Ag2Se (Cmcm, #63) was studied in r2SCAN, where its bulk modulus equals 28 GPa.

WIr2Co (Ama2, #40) was studied in SevenNet-0 (machine-learned potential), where its formation energy equals -0.26 eV/atom.

Within PET-MAD-S 1.6 (machine-learned potential), TiRh4Zn2Ge (P4/mmm, #123) (-1% biaxial strain parallel to (001)) is found to have an energy relative to the unstrained cell of 1.725 meV/atom and a mean in-plane stress, positive in tension of -1.936 GPa.

Within PBEsol, ordered In0.5Ga0.5B2 (Immm, #71) is found to have a reflectance at 589 nm of 86.92 %, a refractive index at 589 nm of 1.066, an extinction coefficient at 589 nm of 5.323, a refractive index at 193 nm of 2.188 and an extinction coefficient at 193 nm of 3.124.

HfMoSi (P-62m, #189) was studied in PBEsol, where its formation energy equals -0.68 eV/atom.

Within HSE06, Ti3Cu2In3 (P-62m, #189) is found to have a net magnetic moment of 0.12 μB/atom.

Within PBEsol, TiFe2Al (P4/mmm, #123) (-2.25% biaxial strain in (100), no Poisson relaxation) is found to have a net magnetic moment of 0.11 μB/atom. Experiment gives unstrained TiFe2Al (phase not stated) a saturation moment per atom of 0.0275 μB (4.2 K).

Ta3TiRh4Cu16 (P-43m, #215) (at a pressure of 8 GPa) was studied in r2SCAN, where its lattice constant a equals 6.631 Å, its density equals 11.50 g/cm³, its mean distance to the nearest neighbour equals 2.465 Å, its shortest distance from Ta to its first shell of neighbours equals 2.749 Å, its longest distance from Ta to its first shell of neighbours equals 2.861 Å and its change in volume equals -3.521 %.

PbTe (P63/mmc, #194) (uniaxial strain ε = -2% along [0001]) was studied in WC, where its energy relative to the unstrained cell equals 1.791 meV/atom and its uniaxial stress, positive in tension equals -0.819 GPa.

Sn5CdTe6 (C2/m, #12) (uniaxial strain ε = +1% along [010]) was studied in r2SCAN, where its energy relative to the unstrained cell equals 0.472 meV/atom and its uniaxial stress, positive in tension equals 0.499 GPa.

Ti6CoS2 (P-62m, #189) (applied [0001]–[1-100] shear of +5.4%) was studied in PBEsol, where its calculated band gap equals 0.00 eV.

Within r2SCAN, MgSc4Ir2 (R-3m) is found to have a volume of 19.7 Å³/atom.

Within PBEsol+DMFT, MoO2 (Pbcn) is found to have a largest lasting moment of a d shell in the paramagnet of 0.147 μB, a largest instantaneous moment of a d shell of 1.609 μB and a mass enhancement of the quasiparticles of 1.168.

Within TASK, Cs2InH5 (P4/mmm) (+2% uniaxial strain along [110], other dimensions held) is found to have a hole mass (harmonic mean over directions) of 1.122 m_e.

YIrGe2 (Cmcm, #63) was studied in PET-OMAD-S (machine-learned potential), where its volume equals 19.0 Å³/atom.

Within MACE-MPA-0+D3(BJ) (machine-learned potential), Sr2Sc2O5 (P4/mmm, #123) (-1.5% biaxial strain parallel to (100)) is found to have a volume of 14.4 Å³/atom.

Within r2SCAN, Cu6PbWS8 (F-43m, #216) is found to have a volume of 20.2 Å³/atom.

Within MACE-MPA-0 (machine-learned potential), CaSnZn2O4 (P2/m) is found to have a formation energy of -1.64 eV/atom.

K2HfTaO6 (P4/mmm, #123) (P4/mmm ordering, 33% unlike pairs) was studied in r2SCAN, where its density of states within about 0.4 eV of the Fermi level equals 0.498 states/eV per atom and its energy relative to the Fm-3m order equals 20.95 meV/atom.

Al4P3Bi (I-42m) was studied in PBEsol (remark: doubtful), where its mean electronic relative permittivity equals 10.39 and its long-wavelength refractive index (mean over directions) equals 3.223.

C2H4Bi4 (Cc, #9) was studied in r²SCAN+D3(BJ), where its volume equals 20.7 Å³/atom.

Hf5Se4 (I4/m, #87) was studied in PET-OMat-S (machine-learned potential), where its elastic constant C44 equals 54.71 GPa, its Poisson's ratio (Hill average) equals 0.275, its longitudinal speed of sound in a polycrystal equals 3.806 km/s, its transverse speed of sound in a polycrystal equals 2.120 km/s and its elastic Debye temperature equals 253.5 K.

In4ZrTe4 (P-1, #2) (uniaxial strain ε = +2% along [001]) was studied in PBEsol (remark: doubtful), where its longest distance from In to its first shell of neighbours equals 4.023 Å.

stillwellite-type SrBPO5 (P3221, #154) was studied in PBEsol, where its onset of strong absorption (10 per μm) equals 7.387 eV, its reflectance at 589 nm equals 7.366 %, its refractive index at 589 nm equals 1.745, its extinction coefficient at 589 nm equals 0.000, its refractive index at 193 nm equals 2.025 and its extinction coefficient at 193 nm equals 0.008.